Simulation summary

Formula & Space group & System & Functional & Remark & Result & observed \\
\hline
SrCuSbF & P4/nmm & - & PBEsol & - & volume 20 Å³/atom & - \\
ZrRh2Ni & P4/mmm & - & HSE06 & - & volume 14 Å³/atom & - \\
ordered Ba0.5Sr0.5CdSi0.75Ge0.25 & I4mm & - & PET-OMAD-S (machine-learned potential) & - & formation energy -0.4 eV/atom & - \\
GaIn4As4N & Imm2 & - & r2SCAN & doubtful: the cell and its end members may not have kept one structure & energy of mixing from GaIn4N5 and GaIn4As5 in the Imm2 structure 148.1 meV/atom & - \\
BaCo2F6 & P-31m & [11-20] axis strained uniaxially by +0.8% & r2SCAN & - & net magnetic moment 0.7 μB/atom & - \\
Nb2C & P-3m1 & -3.6% [0001] uniaxial strain, lateral dimensions fixed & PBEsol & - & computed band gap 0.0 eV & unstrained NbC0.5 (alloy, orthorhombic): band gap = 0 eV (a metal, no gap) \\
HfGe2SiO8 & I-4m2 & - & r2SCAN & - & mean electron effective mass 0.40 m_e & - \\
Nb5Pt & C2/m & - & PET-MAD-S 1.6 (machine-learned potential) & - & volume 18 Å³/atom & - \\
Zr2AuCu & Cmmm & - & LDA & - & density of states within about 0.2 eV of the Fermi level 1.026 states/eV per atom; mean Fermi velocity 4.714 10⁵ m/s & - \\
Ta2RuRh & Fm-3m & - & HSE06 & - & density of states within about 0.2 eV of the Fermi level 0.948 states/eV per atom; mean Fermi velocity 4.273 10⁵ m/s & - \\
Ti3Cu2Pd & P4/mmm & - & r2SCAN & - & computed band gap 0.0 eV & - \\
Ga2TaAsO8 & Cmmm & - & PBEsol & doubtful & mean electronic relative permittivity 5.124; long-wavelength refractive index (mean over directions) 2.264 & - \\
CaScCu2Ge2 & P-3m1 & - & PBEsol & - & bulk modulus 79 GPa & - \\
HfZrCSi & Pmn21 & - & r2SCAN & doubtful: it includes the strain energy of another functional's geometry & formation energy -0.5 eV/atom & - \\
RbFeF6 & R-3m & - & B3LYP & - & computed band gap 4.0 eV & - \\
AgAuO2 & Pmmm & - & PET-OMAD-S (machine-learned potential) & without LO-TO splitting & highest zone-center phonon frequency 550 cm-1 & - \\